According to LAK on r2SCAN geometries, a Ga atom (bonded to 4 O; 3.44 Å from the defect) at interstitial H (charge -1; as a hydroxyl; nearest metals Zn at 2.5 Å, In at 2.6 Å, Zn at 2.6 Å, In at 3.0 Å and Zn at 3.0 Å) in low-density amorphous InGaZnO4 (4.75 g/cm³) (remark: such values missed their lab check; a learned potential made the glass; it may ionize in a larger cell; metals trap two of the electrons, and in HSE06 such forms are almost never as stable as charge +1) has a quadrupole coupling C_Q of ⁷¹Ga of 21.2 MHz.

At the LAK on r2SCAN geometries level, a Ga atom (bonded to 5 O; 3.53 Å from the defect) at an O vacancy (charge +2; the missing O was bonded to 3 Ga; nearest metals Ga at 2.4 Å, Ga at 2.4 Å, Ga at 3.0 Å, Ga at 3.2 Å and Ga at 3.5 Å) in amorphous Ga2O3 (remark: such values missed their lab check; a learned potential made the glass; includes a lasting rearrangement of the glass) shows a quadrupole coupling C_Q of ⁷¹Ga of -21.1 MHz.

At the r2SCAN level, a Ga atom (with a share of the trapped electrons; neighbours O at 1.88, 1.91, 1.98 and 2.15 Å; nearest metal In at 2.79 Å; 3.64 Å from the defect) at interstitial H (charge -1; as a hydroxyl; nearest metals Zn at 2.5 Å, Zn at 2.5 Å, Zn at 2.5 Å, Ga at 3.2 Å and Ga at 3.2 Å) in amorphous In-Ga-Zn-O (In:Ga:Zn = 1:2:1) (remark: such values missed their lab check; a learned potential made the glass; metals trap two of the electrons, and in HSE06 such forms are almost never as stable as charge +1; includes a lasting rearrangement of the glass; the sign means little, as η is near 1) shows a quadrupole coupling C_Q of ⁷¹Ga of 10.3 MHz and a field-gradient asymmetry η of 0.93.

At the r2SCAN level, a Ga atom (neighbours O at 1.80, 1.82, 1.86 and 2.00 Å; nearest metal Ga at 3.02 Å; 2.46 Å from the defect) at interstitial H (charge +1; as a hydroxyl; nearest metals Ga at 2.5 Å, Ga at 2.6 Å, In at 2.9 Å, In at 3.3 Å and Zn at 3.5 Å) in amorphous In-Ga-Zn oxide (In:Ga:Zn = 1:3:2) (remark: such values missed their lab check; a learned potential made the glass) shows a quadrupole coupling C_Q of ⁷¹Ga of 35.4 MHz and a field-gradient asymmetry η of 0.67.